Calculated properties

Q: What does PBEsol give for MgZr3 intermetallic (space group #139) (biaxially strained by -0.75% in the (001) plane)?
A: The lowest optical phonon at the zone centre (negative if imaginary) is 105.7 cm⁻¹.

Q: What does r2SCAN give for BaScSiF (space group #129) (biaxially strained by -0.75% in the (100) plane)?
A: The lowest optical phonon at the zone centre (negative if imaginary) is 63.77 cm⁻¹.

Task: estimate the SevenNet-0+D3(BJ) (machine-learned potential) result for LuSeCl (space group #216).
Answer: lowest optical phonon at the zone centre (negative if imaginary) 118.5 cm⁻¹

Q: What does PBEsol give for rubidium copper iodide (Rb3CuI2) (space group #71) (biaxially strained by +0.5% in the (001) plane)?
A: The lowest optical phonon at the zone centre (negative if imaginary) is 34.18 cm⁻¹.

Task: estimate the PET-OMat-S (machine-learned potential) result for K2HgSiS4 (space group #121).
Answer: lowest optical phonon at the zone centre (negative if imaginary) 15.08 cm⁻¹

Q: What does PBEsol give for Ti4Ga3 intermetallic (space group #191)?
A: The lowest optical phonon at the zone centre (negative if imaginary) is 126.6 cm⁻¹.

Q: What does r2SCAN give for barium aluminum niobate (space group #225) (keeping the Ba2AlBiO6 lattice)?
A: The lowest optical phonon at the zone centre (negative if imaginary) is 125.7 cm⁻¹.

Task: estimate the r2SCAN result for Al4AsSb3 (space group #115) ([100] axis strained uniaxially by -2%).
Answer: lowest optical phonon at the zone centre (negative if imaginary) 62.33 cm⁻¹, mean lattice thermal conductivity at 300 K 40.02 W/(m K), lattice thermal conductivity across the c axis at 300 K 42.85 W/(m K), lattice thermal conductivity along the c axis at 300 K 34.37 W/(m K) and mean lattice thermal conductivity at 300 K with a single isotope of each element 41.18 W/(m K)

Task: estimate the HISS result for magnesium tin mercury sulfide (MgSnHg2S4) (space group #121).
Answer: lowest optical phonon at the zone centre (negative if imaginary) 26.31 cm⁻¹

Q: What does PBEsol give for HfOs4Pt (space group F-43m)?
A: The lowest optical phonon at the zone centre (negative if imaginary) is -54.46 cm⁻¹.

Task: estimate the r2SCAN result for strontium palladium hydride (SrPdH4) (space group #71) (under +1.5% shear between [001] and [100]).
Answer: lowest optical phonon at the zone centre (negative if imaginary) 106.7 cm⁻¹, mean electronic relative permittivity 4.927 and long-wavelength refractive index (mean over directions) 2.220

Task: estimate the PET-OMat-S+D3(BJ) (machine-learned potential) result for Y2In2Se5S (space group #8).
Answer: lowest optical phonon at the zone centre (negative if imaginary) 28.54 cm⁻¹

Task: estimate the PET-OMat-S (machine-learned potential) result for CaBi (space group P63/mmc) (-0.8% biaxial strain in the (0001) plane).
Answer: lowest optical phonon at the zone centre (negative if imaginary) 63.56 cm⁻¹

Q: What does PBEsol+D3(BJ) give for sodium cadmium chloride (Na2CdCl4) (space group #65) (keeping the Na2CdBr4 lattice)?
A: The lowest optical phonon at the zone centre (negative if imaginary) is 58.76 cm⁻¹, the mean electronic relative permittivity is 2.673 and the long-wavelength refractive index (mean over directions) is 1.635.

Q: What does HSE06 give for Ag2CdSiS3Te (space group Cm)?
A: The lowest optical phonon at the zone centre (negative if imaginary) is 39.64 cm⁻¹.

Task: estimate the r2SCAN result for niobium diarsenide (space group #12) (biaxially strained by -1.5% in the (100) plane).
Answer: lowest optical phonon at the zone centre (negative if imaginary) 137.1 cm⁻¹